PBEsol gives FeW3(110) [Fm-3m] (6.5 Å thick film) a surface energy σ of 3.2 J/m2. WC predicts that Sr3Ga4(100) [Immm] (10.7 Å thick film) (remark: doubtful: it includes the strain energy of another functional's geometry) has a surface energy σ of 0.9 J/m2. LDA gives a neutral As vacancy in KCaAs [P4/nmm] (24-atom cell, from the pure elements) (remark: doubtful: it includes the strain energy of another functional's geometry) an E_f of 3.7 eV. Experiment gives Ni2GeO4 (Fd-3m) an ordered moment of 2.2 μB (cubic, for Ni, 4.2 K). TASK gives spinel nickel orthogermanate a highest spin magnetic moment among all atomic sites of 1.719 μB. PBEsol gives BaMgAu2Ga(100) [I-4m2] (4.4 Å thick film) (remark: doubtful) a DOS within ~0.2 eV of EF of 0.497 states/eV per atom. r²SCAN gives Au8CuIn2 [Immm] a lattice parameter a of 3.918 Å, a cell parameter along the b axis of 8.487 Å, a unit-cell parameter c of 12.19 Å, a D_calc of 15.31 g/cm³, a mean nearest-neighbour (NN) spacing of 2.809 Å and a separation of the closest pair of atoms of 2.760 Å. HSE06 predicts that the (11-20) surface of Li2NbVSe4 [P-6m2] (3.4 Å film) (remark: doubtful) has a total magnetic moment per atom of 0.2 μB per atom. r2SCAN+rVV10 gives Mn substituting for Nb in fergusonite LuNbO4 [C2/c] (12.5% Mn) a total spin magnetic moment of the cell of 2 μB and a highest spin magnetic moment among all atomic sites of 1.623 μB.